First-principles data

Ge3SSeTe in P3m1
functional: PET-OMat-S (machine-learned potential)
shear modulus (VRH average): 18.96 GPa
aggregate Young's modulus Y (VRH): 48.00 GPa
second-order elastic constant C11: 78.19 GPa
second-order elastic constant C12: 24.61 GPa
second-order elastic constant C13: 25.21 GPa
second-order elastic constant C33: 32.04 GPa

MgSiO3 in R3c
functional: rigid-ion Morse (force field)
shear modulus (VRH average): 93.31 GPa
aggregate Young's modulus Y (VRH): 243.6 GPa
second-order elastic constant C11: 423.2 GPa
second-order elastic constant C12: 174.7 GPa
second-order elastic constant C13: 97.65 GPa
second-order elastic constant C33: 324.1 GPa
experiment: MgSiO3 (enstatite, orthorhombic pyroxene): shear modulus = 75.7 GPa (298 K, isotropic average); MgSiO3 (phase not stated): Young's modulus = 90 GPa (ceramic)